Relaxed structures from a DFT study of B on C's site next to B on Si's site in SiC (P63mc); 4H polytype

They can include metastable forms, forms that only their symmetry keeps from distorting, and reference structures, such as a clean host or a free molecule. Many lattices were held, and may come from another functional. Learned potentials proposed many of the starting structures, and made any amorphous part.

A supercell with the defect (2 B, 47 C and 47 Si atoms), relaxed in r2SCAN:
96
Lattice="9.2337 5.3311 0 -9.2337 5.3311 0 0 5.3311 10.0772" pbc="T T T"
Si -4.617 2.668 0
Si 1.539 2.667 0
Si -6.148 5.327 0.005
Si -3.045 5.324 0.021
Si -0.033 5.324 0.02
Si 3.07 5.328 0.006
B -1.536 2.482 1.823
C 1.584 2.663 1.894
C -6.128 5.32 1.897
C -2.951 5.271 1.944
C -0.128 5.266 1.943
C 3.05 5.32 1.898
C 6.142 5.314 1.886
C -4.595 7.975 1.889
C -1.54 8.002 1.886
C 1.518 7.973 1.889
C 4.572 7.996 1.893
C 0.015 10.64 1.886
Si -4.575 4.431 2.54
Si 1.499 4.429 2.54
Si 4.601 4.428 2.526
Si -6.133 7.1 2.525
Si -3.058 7.108 2.528
Si -0.021 7.108 2.529
Si 3.056 7.099 2.524
Si -1.538 9.784 2.523
Si 1.554 9.758 2.525
Si 0.085 1.764 2.559
Si 6.071 7.101 2.562
B -1.541 4.845 2.657
C -1.539 4.49 4.269
C 1.543 4.435 4.427
C -6.149 7.105 4.419
C -3.077 7.116 4.415
C 0.001 7.115 4.415
C 3.073 7.104 4.418
C 6.13 7.107 4.44
C -4.619 9.772 4.416
C -1.538 9.782 4.415
C 1.543 9.772 4.416
C 4.614 9.767 4.427
C 0.027 12.436 4.439
Si -3.078 5.33 5.016
Si 0.001 5.33 5.015
Si 3.078 5.331 5.045
Si -4.617 7.997 5.041
Si -1.539 8.004 5.04
Si 1.54 7.997 5.04
Si 7.696 8.021 4.967
Si -3.082 10.666 5.043
Si 0.005 10.666 5.043
Si 3.078 10.662 5.045
Si -7.683 7.994 5.059
Si 4.605 7.994 5.059
C -0.003 5.331 6.907
C -4.62 7.998 6.924
C -1.54 8.003 6.924
C 1.541 7.998 6.924
C 4.611 7.997 6.942
C -6.153 10.663 6.934
C -3.079 10.668 6.922
C -0.001 10.668 6.922
C 3.074 10.663 6.935
C 6.157 10.662 6.907
C 1.543 13.328 6.942
C -1.539 13.35 6.884
Si -1.54 6.218 7.535
Si -3.087 8.897 7.545
Si 0.007 8.897 7.544
Si 6.157 8.89 7.546
Si -1.54 11.566 7.536
Si -0.003 14.221 7.546
Si 1.537 6.222 7.553
Si -6.156 8.887 7.566
Si 3.076 8.888 7.566
Si 1.532 11.55 7.571
Si -4.613 11.55 7.571
Si 4.616 11.553 7.553
C -1.54 6.208 9.427
C -3.094 8.901 9.424
C 0.015 8.901 9.423
C 6.156 8.89 9.445
C -1.54 11.565 9.438
C -0.002 14.22 9.445
C 1.541 6.221 9.453
C -6.16 8.884 9.459
C 3.08 8.884 9.459
C -4.602 11.543 9.475
C 1.523 11.543 9.475
C 4.612 11.553 9.453
Si -1.539 8.022 9.989
Si 0.002 5.335 10.071
Si 6.154 10.667 10.07
Si -4.61 13.324 10.074
Si -1.539 13.335 10.068
Si 1.532 13.323 10.074

A supercell with the defect (2 B, 47 C and 47 Si atoms), relaxed in HSE06:
96
Lattice="9.2337 5.3311 0 -9.2337 5.3311 0 0 5.3311 10.0772" pbc="T T T"
Si -4.617 2.668 0
Si 1.539 2.667 0
Si -6.148 5.328 0.005
Si -3.045 5.325 0.022
Si -0.033 5.324 0.02
Si 3.07 5.328 0.006
B -1.536 2.48 1.822
C 1.585 2.663 1.894
C -6.128 5.32 1.898
C -2.948 5.269 1.945
C -0.131 5.264 1.944
C 3.049 5.319 1.898
C 6.141 5.314 1.886
C -4.595 7.974 1.889
C -1.54 8.002 1.886
C 1.517 7.972 1.889
C 4.571 7.996 1.893
C 0.016 10.641 1.887
Si -4.574 4.431 2.54
Si 1.498 4.429 2.54
Si 4.601 4.427 2.525
Si -6.132 7.1 2.525
Si -3.057 7.108 2.529
Si -0.022 7.108 2.529
Si 3.055 7.099 2.524
Si -1.538 9.784 2.523
Si 1.554 9.757 2.525
Si 0.09 1.761 2.561
Si 6.067 7.097 2.563
B -1.54 4.854 2.66
C -1.539 4.491 4.266
C 1.542 4.435 4.427
C -6.149 7.105 4.419
C -3.077 7.116 4.415
C 0.001 7.115 4.415
C 3.073 7.104 4.418
C 6.13 7.107 4.441
C -4.619 9.772 4.416
C -1.538 9.782 4.415
C 1.543 9.772 4.416
C 4.615 9.767 4.428
C 0.027 12.436 4.44
Si -3.078 5.33 5.016
Si 0 5.33 5.015
Si 3.078 5.33 5.045
Si -4.617 7.998 5.04
Si -1.539 8.004 5.04
Si 1.54 7.997 5.04
Si 7.696 8.022 4.965
Si -3.082 10.665 5.043
Si 0.005 10.665 5.043
Si 3.078 10.662 5.045
Si -7.683 7.994 5.059
Si 4.605 7.994 5.06
C -0.003 5.331 6.907
C -4.62 7.998 6.924
C -1.54 8.003 6.925
C 1.541 7.998 6.924
C 4.611 7.997 6.943
C -6.153 10.663 6.935
C -3.079 10.668 6.922
C -0.001 10.668 6.922
C 3.074 10.664 6.935
C 6.157 10.662 6.907
C 1.543 13.328 6.943
C -1.539 13.351 6.883
Si -1.54 6.218 7.535
Si -3.087 8.897 7.544
Si 0.007 8.897 7.544
Si 6.157 8.891 7.546
Si -1.54 11.566 7.535
Si -0.003 14.222 7.546
Si 1.537 6.222 7.553
Si -6.156 8.887 7.566
Si 3.076 8.888 7.566
Si -4.612 11.55 7.571
Si 1.532 11.55 7.571
Si 4.616 11.553 7.553
C -1.54 6.209 9.427
C -3.095 8.902 9.423
C 0.016 8.901 9.423
C 6.156 8.89 9.445
C -1.54 11.565 9.438
C -0.002 14.221 9.445
C 1.542 6.221 9.453
C -6.16 8.884 9.459
C 3.08 8.884 9.46
C -4.602 11.543 9.475
C 1.522 11.542 9.475
C 4.612 11.553 9.453
Si -1.538 8.022 9.983
Si 0.002 5.335 10.07
Si 6.154 10.667 10.07
Si -4.61 13.324 10.074
Si -1.539 13.336 10.068
Si 1.532 13.324 10.074

A supercell with the defect (2 B, 47 C and 47 Si atoms), relaxed in PBEsol:
96
Lattice="9.2337 5.3311 0 -9.2337 5.3311 0 0 5.3311 10.0772" pbc="T T T"
Si -4.616 2.668 -0.001
Si 1.539 2.667 0
Si -6.149 5.328 0.004
Si -3.046 5.323 0.021
Si -0.031 5.322 0.02
Si 3.071 5.328 0.005
B -1.535 2.588 1.86
C 1.586 2.662 1.892
C -0.134 5.248 1.941
C -6.129 5.319 1.897
C -2.946 5.258 1.943
C 3.05 5.319 1.897
C 6.147 5.324 1.887
C -4.59 7.974 1.889
C -1.54 7.998 1.884
C 1.514 7.97 1.888
C 4.57 7.996 1.891
C 0.012 10.648 1.887
Si -4.577 4.431 2.538
Si 1.499 4.428 2.538
Si 4.604 4.432 2.526
Si -6.133 7.1 2.525
Si -3.055 7.101 2.528
Si -0.025 7.1 2.528
Si 3.056 7.099 2.524
Si -1.538 9.787 2.523
Si 1.55 9.76 2.526
Si 0.073 1.778 2.558
B -1.543 4.806 2.647
Si 6.083 7.119 2.561
C -1.54 4.482 4.26
C 1.544 4.433 4.426
C -6.149 7.102 4.418
C -3.076 7.11 4.413
C 0 7.109 4.413
C 3.074 7.102 4.417
C 6.131 7.105 4.442
C -4.618 9.77 4.416
C -1.538 9.778 4.414
C 1.542 9.769 4.415
C 4.613 9.764 4.426
C 0.027 12.434 4.441
Si -3.076 5.323 5.015
Si -0.002 5.323 5.014
Si 3.079 5.328 5.045
Si -4.616 7.994 5.04
Si -1.539 8 5.039
Si 1.54 7.994 5.039
Si 7.696 8.018 4.97
Si -3.082 10.664 5.043
Si 0.005 10.663 5.043
Si 3.078 10.659 5.045
Si -7.683 7.991 5.059
Si 4.605 7.992 5.06
C -0.004 5.33 6.907
C -4.62 7.996 6.923
C -1.54 8.002 6.923
C 1.541 7.996 6.922
C 4.611 7.996 6.943
C -6.153 10.662 6.934
C -3.078 10.667 6.922
C -0.001 10.667 6.922
C 3.073 10.662 6.935
C 6.158 10.661 6.907
C -1.54 13.349 6.884
C 1.543 13.327 6.944
Si -1.54 6.22 7.538
Si -3.087 8.896 7.544
Si 0.007 8.895 7.543
Si 6.157 8.89 7.547
Si -1.54 11.565 7.536
Si -0.004 14.221 7.547
Si 1.537 6.22 7.552
Si -6.156 8.886 7.565
Si 3.075 8.887 7.566
Si -4.612 11.549 7.571
Si 1.531 11.549 7.572
Si 4.616 11.552 7.552
C -1.54 6.217 9.433
C -3.095 8.901 9.422
C 0.017 8.9 9.421
C 6.157 8.893 9.446
C -1.54 11.565 9.437
C -0.003 14.223 9.446
C 1.541 6.221 9.451
C -6.16 8.884 9.459
C 3.08 8.884 9.459
C -4.602 11.543 9.475
C 1.522 11.543 9.475
C 4.612 11.553 9.452
Si -1.538 8.03 10.007
Si 0 5.339 10.072
Si 6.156 10.672 10.071
Si -4.609 13.325 10.073
Si -1.539 13.336 10.067
Si 1.531 13.324 10.073

A supercell with the defect (2 B, 47 C and 47 Si atoms), relaxed in RPBE:
96
Lattice="9.2337 5.3311 0 -9.2337 5.3311 0 0 5.3311 10.0772" pbc="T T T"
Si -4.616 2.668 -0.001
Si 1.539 2.667 0
Si -6.149 5.328 0.004
Si -3.047 5.324 0.021
Si -0.031 5.323 0.02
Si 3.071 5.328 0.005
B -1.535 2.569 1.854
C 1.585 2.662 1.892
C -6.129 5.319 1.897
C -2.948 5.259 1.942
C -0.132 5.25 1.94
C 3.05 5.319 1.898
C 6.146 5.323 1.887
C -4.591 7.974 1.889
C -1.54 7.999 1.885
C 1.514 7.971 1.889
C 4.57 7.996 1.892
C 0.012 10.647 1.887
Si -4.577 4.431 2.538
Si 1.499 4.428 2.538
Si 4.603 4.432 2.526
Si -6.133 7.1 2.525
Si -3.056 7.101 2.527
Si -0.024 7.1 2.528
Si 3.056 7.099 2.524
Si -1.538 9.786 2.523
Si 1.551 9.76 2.526
Si 0.075 1.777 2.558
B -1.542 4.811 2.648
Si 6.081 7.116 2.561
C -1.54 4.481 4.262
C 1.543 4.433 4.426
C -6.149 7.103 4.418
C -3.076 7.11 4.413
C 0 7.11 4.413
C 3.074 7.102 4.417
C 6.131 7.105 4.442
C -4.618 9.77 4.416
C -1.538 9.779 4.414
C 1.542 9.77 4.415
C 4.613 9.765 4.426
C 0.027 12.434 4.441
Si -3.076 5.324 5.015
Si -0.001 5.323 5.014
Si 3.079 5.329 5.045
Si -4.616 7.995 5.04
Si -1.539 8 5.039
Si 1.54 7.994 5.039
Si 7.696 8.019 4.969
Si -3.082 10.664 5.043
Si 0.005 10.664 5.043
Si 3.078 10.66 5.045
Si -7.683 7.992 5.059
Si 4.605 7.992 5.06
C -0.004 5.33 6.907
C -4.62 7.996 6.923
C -1.54 8.003 6.924
C 1.541 7.996 6.923
C 4.611 7.996 6.943
C -6.153 10.662 6.935
C -3.078 10.668 6.922
C -0.001 10.667 6.922
C 3.073 10.663 6.935
C 6.158 10.661 6.908
C -1.54 13.349 6.884
C 1.543 13.327 6.943
Si -1.54 6.221 7.538
Si -3.087 8.896 7.545
Si 0.007 8.896 7.544
Si 6.157 8.89 7.547
Si -1.54 11.566 7.536
Si -0.004 14.221 7.547
Si 1.537 6.22 7.552
Si -6.156 8.887 7.566
Si 3.075 8.887 7.566
Si -4.612 11.549 7.571
Si 1.531 11.549 7.572
Si 4.616 11.552 7.553
C -1.54 6.216 9.433
C -3.095 8.901 9.423
C 0.017 8.901 9.422
C 6.157 8.893 9.446
C -1.54 11.565 9.437
C -0.003 14.223 9.446
C 1.541 6.221 9.452
C -6.16 8.884 9.459
C 3.08 8.884 9.459
C -4.602 11.543 9.475
C 1.522 11.543 9.475
C 4.612 11.553 9.452
Si -1.538 8.03 10.005
Si 0 5.339 10.072
Si 6.156 10.672 10.071
Si -4.609 13.325 10.073
Si -1.539 13.336 10.067
Si 1.531 13.325 10.073
